Computed values

Compound; Space group; Method; E_f [eV atom⁻¹]
ScIr3B3; P63/m; r²SCAN; -0.6
Al2GaRh; Cmcm; r²SCAN; -0.6
CoFeSe4; P2/m; r2SCAN+rVV10; -0.3
La6SiP2Se3; C2/m; r2SCAN+rVV10; -1.9
In3HgNa2; Pmm2; r²SCAN; -0.2
NpRhPr2O8; P-1; r²SCAN; -2.8
SnCoMgLa2; P4/mmm; r²SCAN; -0.4
RuMn3Ti4; Pmmm; r²SCAN; -0.3
cobalt monoboride (CoB); Cmcm; r²SCAN; -0.3
InBa4N; Cmcm; r2SCAN+rVV10; -0.5
Cr3SrK2H12; R-3m; r²SCAN; -0.2
V2YK2RbO8; P-3m1; r²SCAN; -2.8
Sn2Ni5Y; Immm; r²SCAN; -0.2
Eu2SrK3O6; C2/m; r²SCAN; -2.4
BaAl4O7; Pnma; r²SCAN; -3.3
ordered Mg0.25Cd0.75SeO3; P-1; r²SCAN; -1.3
UCuGa; P63/mmc; r²SCAN; -0.2
Ti3Au5; P4/mmm; r²SCAN; -0.5
ordered HfSe1.5S0.5; Pmn21; r2SCAN+rVV10; -1.6
In2AgLa6; P-62m; r²SCAN; -0.4
C22H24N2O18; P-1; r2SCAN+rVV10; -0.7
PbNaCsS2; C2/m; r2SCAN+rVV10; -1.0
C7H11NO3S; Cc; r2SCAN+rVV10; -0.3
Ni3CoLa2Si4; P-4m2; r²SCAN; -0.8
K2Nd(NO3)5·2H2O; Fdd2; r²SCAN; -1.1
Ga2In6Mg; Immm; r²SCAN; 0.0
Dy3CoGaSe7; P63; r²SCAN; -1.5
Pu3Ce3LiS8; R-3m; r²SCAN; -2.2
WO8P2; Pnma; r2SCAN+rVV10; -2.3
Y4CBiSb; Cmcm; r2SCAN+rVV10; -0.9
Pa2Ba2O7; Imma; r²SCAN; -3.7
Al9Co4Y11; Cmmm; r²SCAN; -0.4